Simulation summary

* LiF (100), ligand transfer F* + HBr → Br* + HF, which hands Br to a top Li atom (originally bonded to 5 F), 1.18 nm² cell: r2SCAN+rVV10 length of the new Br-Li bond in the product 2.55 Å